Computed values

Crystal, System, Method, Remark, Result
a-In–Ga–Zn–O with cation ratio In:Ga:Zn = 1:3:6, "O atom (bonded to 2 In and 2 Zn at 1.95 to 2.27 Å), defect-free quenched configuration #6", r2SCAN with semicore states, such values missed their lab check; a learned potential made the glass, ¹⁷O quadrupolar coupling constant C_Q -2.51 MHz
the gas-phase dissociative ionization e⁻ + B(NMe2) → B + NMe2⁺ (rearranged) + 2 e⁻, -, ωB97M-V//ωB97X-D3(BJ), not checked against measurements, 0 K thermochemical limit for the reaction 11.01 eV